PET-OMAD-S (machine-learned potential) gives the point defect Zn_Ag (site 1 of 2) in Ag2HgBr2I2 [C2] (1 out of 10) a substitution energy of -0.71 eV.

r2SCAN+rVV10 predicts that the point defect Nb_V in Hf2TiV2S10 [P-3m1] (1 out of 6) has a substitution energy of -0.90 eV.

HSE06 hybrid DFT predicts that Pb substituting for Hf in Hf2GaN [R-3m] (1 in 14) (remark: doubtful: it includes the strain energy of another functional's geometry) has a substitution energy of 3.32 eV.

r2SCAN meta-GGA predicts that the point defect Pb_Co in CuCoGaO4 [Imma] (1 out of 4) (remark: not the ground state; doubtful) has a substitution energy of 1.02 eV.